Calculated properties

[r²SCAN+rVV10] Sn2MnS2Cl2 (11-1) [No. 12]: surface energy γ = 0.34 J/m^2